[PBE] cubic double perovskite Sr2AlTaO6: density ρ = 6.57 g/cm3, energy relative to the most stable decomposition products = -26 meV/atom, crystal binding energy relative to isolated atoms = 6.41 eV per atom
[r2SCAN] Li4Pt2SnSi [P-4m2]: density ρ = 8.30 g/cm3, crystal binding energy relative to isolated atoms = 3.89 eV per atom, DOS at EF = 0.31 per eV per atom
[PBE] Ba2YInSe5 [Cmc21, #36]: density ρ = 5.24 g/cm3, energy relative to the most stable decomposition products = -2 meV/atom, crystal binding energy relative to isolated atoms = 4.25 eV per atom
[r2SCAN] Cs3Bi2I6Cl3 [P-3m1]: density ρ = 4.59 g/cm3, energy relative to the most stable decomposition products = 13 meV/atom
[r2SCAN] SnCl2 [P21/c, #14]: density ρ = 3.25 g/cm3, energy relative to the most stable decomposition products = -206 meV/atom, crystal binding energy relative to isolated atoms = 3.09 eV per atom [experiment: SnCl2 (Pnma): cohesive energy 3.13 eV per atom (heats of formation); SnCl2 (orthorhombic, Pnma): density 3.95 g/cm³ (298 K)]
[r2SCAN] LiMgTaO4 [Imma, #74]: density ρ = 5.80 g/cm3, energy relative to the most stable decomposition products = 75 meV/atom, crystal binding energy relative to isolated atoms = 6.11 eV per atom
[PBE] Li2USe2 [I4/mmm, #139]: density ρ = 7.21 g/cm3, energy relative to the most stable decomposition products = 208 meV/atom, crystal binding energy relative to isolated atoms = 3.90 eV per atom, DOS at EF = 0.92 per eV per atom
[PBE] RbTl2VS4 [I-42m, #121]: density ρ = 4.71 g/cm3, energy relative to the most stable decomposition products = 7 meV/atom, crystal binding energy relative to isolated atoms = 3.61 eV per atom